Co3Pt3Ni2 (space group Fmmm) by N12 (remark: doubtful: the cell and its end members may not have kept one structure) => mixing energy relative to Co3Ni and Pt3Ni in the Pm-3m structure -28.59 meV atom⁻¹